Formula, Symmetry, Method, ΔEf [eV/atom]
CoAuSn₄, P4/mmm, r2SCAN, 0.02
TbTmGeCl2, P3m1, r2SCAN+rVV10, -1.94
K₃AcOs₂O₉, P3̄m1, r2SCAN, -1.84
LiAgCl₂, P4̄m2, r2SCAN, -1.33
Li₂CaPaF₈, I4̄, r2SCAN, -3.86
C₄H₁₂AlLi, P2₁/c, r2SCAN+rVV10, -0.23
PbPtCl6, R-3m, r2SCAN+rVV10, -0.93
Ba₅GaIr₂O₁₁, Pnma, r2SCAN, -2.24